Formula  Symmetry  System  Method  E_vac − EF [eV]
Ba2Al7Si(001)  No. 115  Ba-terminated, with Al and 2 Al beneath  DFT (r2SCAN)  2.01
YMnRuGe2  I-4m2  (101) surface, ending in half a plane of Y over Ru  DFT (r2SCAN)  3.61
EuCuAs(10-12)  No. 194  CuAs-terminated, with 2 Eu beneath  DFT (r2SCAN)  3.34
Sc4TiN5(001)  No. 139  ScN-terminated, with ScN, ScN and TiN beneath  DFT (r2SCAN)  2.84
CaAg4Sb2  R-3m  (10-14) surface, ending in Ag over Ag and Sb  DFT (r2SCAN)  3.99
C14 ReBe2(10-10)  -  terminated by half a layer of Be, with 2 Be and Re2Be beneath  DFT (r2SCAN)  4.70
MgTi4N5(001)  No. 71  terminated by half a layer of MgN, with TiN beneath  DFT (r2SCAN)  2.71
YWN2  Pnma  (112) surface, ending in N over N and YW  DFT (r2SCAN)  3.87
NaAu2  Fd-3m  (111) surface, ending in Na over 3 Au  DFT (r2SCAN)  2.46
shandite-type Ni3In2S2(0001)  -  terminated by half a layer of In, with S beneath  DFT (r2SCAN)  4.75
SrMo6Se4S4(011)  No. 1  terminated by half a layer of Se, with S beneath  DFT (r2SCAN)  5.12
Pd5Te  C2/m  (20-1) surface, ending in Pd2Te over Pd  DFT (r2SCAN)  4.67
YScPd(001)  No. 62  Y-terminated, with Pd beneath  DFT (r2SCAN)  2.79
HfCo3B2(10-11)  No. 191  terminated by half a layer of Co, with B beneath  DFT (r2SCAN)  4.67
half-Heusler MgAuSn(100)  -  terminated by half a layer of Au, with MgSn beneath  DFT (r2SCAN)  4.28
Sc2TeSe(01-12)  No. 160  Te-terminated, with Sc beneath  DFT (r2SCAN)  3.82
La3Ni2B2N3(001)  No. 139  LaN-terminated, with B beneath  DFT (r2SCAN)  2.04
LaFeRhGe2  I-4m2  (001) surface, ending in half a plane of La over Ge  DFT (r2SCAN)  2.18
MoAl4(010)  No. 8  Al-terminated, with 2 Al beneath  DFT (r2SCAN)  3.95
Zr2InN(10-11)  No. 166  Zr-terminated, with N beneath  DFT (r2SCAN)  3.52
SnNb5Se8(201)  No. 12  terminated by half a layer of Sn, with Se beneath  DFT (r2SCAN)  4.20
Y2Rh3Ge5(110)  No. 72  Y-terminated, with Rh beneath  DFT (r2SCAN)  3.72
ZrPtGa(10-10)  No. 190  terminated by half a layer of Ga, with 2 Pt beneath  DFT (r2SCAN)  4.50
La3AsO3(10-2)  No. 12  LaO3-terminated, with La beneath  DFT (r2SCAN)  2.45